DFT results

Within SevenNet-0 (machine-learned potential), CsPbO6I (space group P312) is found to have a B0 of 29 GPa.